Formula & Symmetry & Case & Functional & Result \\
\hline
orthorhombic Co₆Ga₃Nb₂Ta & Immm, no. 71 & - & r²SCAN & average DOS within approximately ±0.4 eV of the Fermi level 0.244 states/eV per atom; spin polarisation near the Fermi level 79.76 %; maximum zone-centre vibrational frequency of the computational cell 258.9 cm^-1; highest spin moment of any atom 1.170 μ_B; mixing energy relative to TaCo₂Ga and NbCo₂Ga in the Fm3̄m structure -0.208 meV atom⁻¹ \\
monoclinic ordered Zr₀.₅Ti₀.₅Te₂ & P2/m, no. 10 & -3% uniaxial strain along [001] & rVV10 & volume 29 Å3/atom \\
orthorhombic S₂Sb₂Se & Pnnm, no. 58 & - & PET-OMat-S (machine-learned potential) & volume 29 Å3/atom \\
trigonal ordered Ga₀.₅Al₁.₅NP & P3m1, no. 156 & +1.5% biaxial strain in the (0001) plane & WC & calculated E_g 0.0 eV \\